| crystal | symmetry | system | theory | remark | result |
|---|---|---|---|---|---|
| monoclinic HfO2 | P21/c | interstitial O, charge -1, spin 1/2, about C1 symmetry, nucleus: Hf with 7 O at 2.05 to 2.25 Å, 3.17 Å from the atom with the most spin | r2SCAN on HSE06 geometries | this charge is never the stable one; the isotropic part lacks core polarization | A_iso(¹⁷⁷Hf) -11.0 MHz; dipolar ¹⁷⁷Hf hyperfine coupling constant T (A∥ = a_iso + 2T) -0.38 MHz |
| gas-phase oxygen transfer MoCp2 + N2O → MoOCp2 + N2 | - | - | PW6B95-D3(BJ)//ωB97X-D3(BJ) | the same calculation in ωB97M-V missed its lab check on activation energies; spin-contaminated | enthalpic barrier at 298 K from infinitely separated reactants along the singlet reaction path -48.5 kJ/mol |
| reaction 4 RhSi(s) + RhCp(CO)2(g) → Rh5Si3(s) + SiO2(s) + 23/4 C(s) + 5/4 CH4(g) | - | - | r2SCAN+rVV10//rev-vdW-DF2 | this method missed its lab check, putting depositions too far uphill | electronic reaction energy ΔEr -8.40 eV; thermodynamic driving force as ΔG of reaction at 200 °C, each gas at 1 bar -7.97 eV; thermodynamic driving force as ΔG of reaction at 300 °C, each gas at 1 bar -7.89 eV; thermodynamic driving force as ΔG of reaction at 400 °C, each gas at 1 bar -7.79 eV |
| electron-impact dissociative attachment of Ti(O)H gas forming TiH and O⁻ | - | - | PBE0-D3(BJ)//ωB97X-D3(BJ) | not checked against measurements | thermochemical threshold at 0 K 5.38 eV |
| amorphous TiO2 with 4.1 OH per nm² | - | H2 adsorbed on a full inhibitor layer of butylphosphonic acid (bound by BuPO3H2 + OH* → PC4H10O3* + H2O; 3.4 per nm²), 1.46 nm² cell | transition-state theory on r2SCAN+rVV10 | this method missed its lab check on layers' densities and losses; one patch of a glass that a learned potential made | Arrhenius desorption activation energy of the intact molecule at 250 °C 0.00 eV; log10 of the pre-exponential factor for molecular desorption in s⁻¹ at 250 °C 12.1; lg(k_des/s⁻¹), molecular desorption, T = 150 °C 12.1; lg(k_des/s⁻¹), molecular desorption, T = 250 °C 12.1; lg(k_des/s⁻¹), molecular desorption, T = 350 °C 12.1; lg(k_des/s⁻¹), molecular desorption, T = 450 °C 12.1 |
| isolated system of one neutral vanadium atom and one neutral lead atom | - | lowest-energy state found, zero impact parameter, as a function of c.m. collision energy | scalar-relativistic LDA | not checked against measurements; lacks spin-orbit coupling, which matters here | minimum internuclear distance at a collision energy of 1 eV 1.954 angstrom; minimum internuclear distance at a collision energy of 3 eV 1.859 angstrom; minimum internuclear distance at a collision energy of 10 eV 1.667 angstrom; minimum internuclear distance at a collision energy of 30 eV 1.434 angstrom; minimum internuclear distance at a collision energy of 100 eV 1.151 angstrom |
| an extra Ir atom in amorphous Ti37Al27C36 | - | relaxed from the largest voids, mean over sites | PBEsol on r2SCAN geometries | the same calculation in r2SCAN missed its lab check; a learned potential made the glass; single hops understate the barrier to diffusion | lowest single-hop migration barrier 0.90 eV; saddle-point solution energy of the lowest-barrier hop vs. bulk Ir -0.52 eV |
| W(CO)6 on NH-terminated TiN(111), with 1 ML NH in the next-layer N sites | - | molecularly adsorbed at 1.08 per nm² | vdW-DF2 | not checked against measurements; an idealized termination | adsorption energy, negative when adsorption is favourable -0.43 eV |
| perovskite PbTiO3 | - | (001) film at -3% biaxial strain, space group P4mm, pseudocubic axes a ≤ b, single domain at 0 K and fixed strain | DFT-LDA | the same calculation in r2SCAN+rVV10 missed its lab check; functionals give different forms of the perovskite cell; the cell is polar, so this may be a frozen ferroelectric's response; r2SCAN+rVV10 missed a lab check of how strain shifts anatase's soft mode | out-of-plane polarization change ΔP⊥ under a field of 1 MV/cm applied in the softer sense 2.13 μC/cm²; capacitive energy density at 1 MV/cm (E ⊥ film plane, softer bias direction) 1.07 J/cm³ |
| gallium(III) arsenide (GaAs) | - | substitutional lead on the gallium site (PbGa), charge state +1 | r2SCAN meta-GGA | - | shortest Pb–As distance around Pb (×4) 2.67 angstrom; spring constant along the Pb–As axis for each of the 4 nearest As atoms 6.4 eV/Å² |
| an adatom of Hf on free-standing monolayer 1T-PtSe2 | - | - | HSE06 hybrid DFT | an unsure charge correction; such values missed their lab check | charge-state transition level (+/2+) referenced to the VBM -0.41 eV; charge-state transition level (+/2+) under the CBM 2.39 eV; Fermi-level position of the +2/+1 charge-state transition, with the vacuum level as zero -6.55 eV |
| Ti:HfO2 in the non-polar Pbcn phase, 6.25% Ti on cation sites | - | epitaxially strained to the (001) plane of the polar phase at -3% biaxial strain, in its own lowest-energy orientation, single Hf30Ti2O64 SQS | GGA-PBEsol | not checked against measurements | smallest pseudocubic lattice constant 4.849 angstrom; middle pseudocubic lattice parameter 5.062 angstrom; longest cell edge in the pseudocubic setting 5.777 angstrom |
| H-decorated O vacancy near the interface of amorphous Al2O3 on amorphous InGa3Zn2O8 | - | 1.1 Å from interface 1 on the amorphous InGa3Zn2O8 side | TASK | one site in one model; shallow levels aren't counted; the passivant doesn't stay bonded at the defect; includes a wider rearrangement of the stack | most stable defect charge state with the Fermi energy at the amorphous InGa3Zn2O8 valence-band edge 3 e; defect charge state with the Fermi level at the conduction band edge of amorphous InGa3Zn2O8 1 e |
| the third transition state in the aqueous cleavage of the Ge-F bond of Ge(OH)3-F by H2O2 (keeping its O-O bond) | - | 3 further explicit waters, etchant at 1 mol/L, associative path; at this point: Ge-F breaks and 2 H transfers | B3LYP-D4/C-PCM | - | germanium–fluorine separation along the bond to the leaving group 2.440 angstrom; magnitude of the imaginary frequency ν‡ 137 cm⁻¹ |
| Si(100)-(2×1), with one H on each dimer atom | - | reaction Si-H* + MoCl5 → Si-MoCl4* + HCl at a full inhibitor layer of butylphosphonic acid (bound by BuPO3H2 + H* → PC4H10O3* + H2; 5.1 per nm²), less one molecule per cell,, 1.18 nm² cell | HSE06-D3(BJ)//r2SCAN+rVV10 | not checked against measurements; a higher saddle may lie on the way; an unconfirmed saddle; its electronic state is in doubt | activation barrier from the adsorbed state 2.59 eV |
| A-lanthana | - | substitutional zinc on the lanthanum site (ZnLa), charge -1, atom: O with 1 Zn at 2.14 Å and 4 La at 2.32 to 3.22 Å, 2.1 Å from the defect | PBEsol ΔSCF on r2SCAN geometries | such values missed their lab check | O 1s core-level shift relative to the same site in the perfect crystal 0.00 eV; O 1s core-level binding energy shift relative to the average over O sites in the perfect crystal 0.13 eV |